formula	method	remark	activation barrier from the adsorbed reactant [eV]
reaction Mo(cyclo[C(CH2CH2)CHCHCHCH])(EtCp)* → Mo(EtCp)* + cyclo[C(CH2CH2)CHCHCHCH]* on Mo(110)	r2SCAN+rVV10//rev-vdW-DF2	the same calculation in rev-vdW-DF2 missed its lab check	0.70